DFT results

[r²SCAN] Zr8C4O (P-4m2, No. 115): vibrational free energy (50 K) = 55 meV/atom, vibrational free energy (100 K) = 53 meV/atom, vibrational free energy (200 K) = 42 meV/atom, vibrational free energy (298 K) = 23 meV/atom, vibrational free energy (600 K) = -75 meV/atom, vibrational free energy (1000 K) = -261 meV/atom
[r²SCAN] YBO3 (yttrium borate) (P-1, No. 2): vibrational free energy (50 K) = 95 meV/atom, vibrational free energy (100 K) = 94 meV/atom, vibrational free energy (200 K) = 87 meV/atom, vibrational free energy (298 K) = 73 meV/atom, vibrational free energy (600 K) = 1 meV/atom, vibrational free energy (1000 K) = -145 meV/atom
[r²SCAN] BaCa2MgSi2O8 (P-3, No. 147): vibrational free energy (50 K) = 76 meV/atom, vibrational free energy (100 K) = 74 meV/atom, vibrational free energy (200 K) = 65 meV/atom, vibrational free energy (298 K) = 50 meV/atom, vibrational free energy (600 K) = -33 meV/atom, vibrational free energy (1000 K) = -197 meV/atom
[r²SCAN+rVV10] YInSe2 (R-3m): vibrational free energy (50 K) = 19 meV/atom, vibrational free energy (100 K) = 12 meV/atom, vibrational free energy (200 K) = -17 meV/atom, vibrational free energy (298 K) = -58 meV/atom, vibrational free energy (600 K) = -227 meV/atom, vibrational free energy (1000 K) = -511 meV/atom
[r²SCAN] ZrOs (Pm-3m, No. 221): vibrational free energy (50 K) = 31 meV/atom, vibrational free energy (100 K) = 28 meV/atom, vibrational free energy (200 K) = 10 meV/atom, vibrational free energy (298 K) = -19 meV/atom, vibrational free energy (600 K) = -149 meV/atom, vibrational free energy (1000 K) = -382 meV/atom
[r²SCAN+rVV10] Tl2PaBr6 (P21/c): vibrational free energy (50 K) = 12 meV/atom, vibrational free energy (100 K) = 0.0 meV/atom, vibrational free energy (200 K) = -39 meV/atom, vibrational free energy (298 K) = -89 meV/atom, vibrational free energy (600 K) = -290 meV/atom, vibrational free energy (1000 K) = -615 meV/atom
[r²SCAN+rVV10] Sr6P3N (R-3, No. 148): vibrational free energy (50 K) = 29 meV/atom, vibrational free energy (100 K) = 25 meV/atom, vibrational free energy (200 K) = 4 meV/atom, vibrational free energy (298 K) = -28 meV/atom, vibrational free energy (600 K) = -169 meV/atom, vibrational free energy (1000 K) = -415 meV/atom
[r²SCAN+U] La3FeO6 (Cmc2_1, No. 36): vibrational free energy (50 K) = 53 meV/atom, vibrational free energy (100 K) = 51 meV/atom, vibrational free energy (200 K) = 39 meV/atom, vibrational free energy (298 K) = 18 meV/atom, vibrational free energy (600 K) = -83 meV/atom, vibrational free energy (1000 K) = -274 meV/atom
[r²SCAN+U] MnTaWO6 (P42nm): vibrational free energy (50 K) = 66 meV/atom, vibrational free energy (100 K) = 65 meV/atom, vibrational free energy (200 K) = 56 meV/atom, vibrational free energy (298 K) = 39 meV/atom, vibrational free energy (600 K) = -48 meV/atom, vibrational free energy (1000 K) = -219 meV/atom
[r²SCAN+rVV10] YI3 (yttrium iodide) (R-3, No. 148): vibrational free energy (50 K) = 14 meV/atom, vibrational free energy (100 K) = 5 meV/atom, vibrational free energy (200 K) = -30 meV/atom, vibrational free energy (298 K) = -76 meV/atom, vibrational free energy (600 K) = -264 meV/atom, vibrational free energy (1000 K) = -572 meV/atom
[r²SCAN+U] NiSeO3·2H2O (P2_1/c, No. 14): vibrational free energy (50 K) = 159 meV/atom, vibrational free energy (100 K) = 158 meV/atom, vibrational free energy (200 K) = 151 meV/atom, vibrational free energy (298 K) = 138 meV/atom, vibrational free energy (600 K) = 73 meV/atom, vibrational free energy (1000 K) = -59 meV/atom
[r²SCAN] AlB2-type scandium diboride: vibrational free energy (50 K) = 91 meV/atom, vibrational free energy (100 K) = 91 meV/atom, vibrational free energy (200 K) = 87 meV/atom, vibrational free energy (298 K) = 79 meV/atom, vibrational free energy (600 K) = 21 meV/atom, vibrational free energy (1000 K) = -107 meV/atom
[r²SCAN+U] AgCr3O8 (C2/m): vibrational free energy (50 K) = 74 meV/atom, vibrational free energy (100 K) = 73 meV/atom, vibrational free energy (200 K) = 62 meV/atom, vibrational free energy (298 K) = 45 meV/atom, vibrational free energy (600 K) = -42 meV/atom, vibrational free energy (1000 K) = -211 meV/atom
[r²SCAN+U] SmMnO3 (samarium manganite) (Pnma, No. 62): vibrational free energy (50 K) = 61 meV/atom, vibrational free energy (100 K) = 60 meV/atom, vibrational free energy (200 K) = 50 meV/atom, vibrational free energy (298 K) = 33 meV/atom, vibrational free energy (600 K) = -56 meV/atom, vibrational free energy (1000 K) = -230 meV/atom
[r²SCAN+U] Mg2MnAsO6 (P1, No. 1): vibrational free energy (50 K) = 76 meV/atom, vibrational free energy (100 K) = 76 meV/atom, vibrational free energy (200 K) = 70 meV/atom, vibrational free energy (298 K) = 59 meV/atom, vibrational free energy (600 K) = -11 meV/atom, vibrational free energy (1000 K) = -158 meV/atom
[r²SCAN+rVV10] Sn2S3 (P21/m): vibrational free energy (50 K) = 32 meV/atom, vibrational free energy (100 K) = 27 meV/atom, vibrational free energy (200 K) = 7 meV/atom, vibrational free energy (298 K) = -23 meV/atom, vibrational free energy (600 K) = -160 meV/atom, vibrational free energy (1000 K) = -400 meV/atom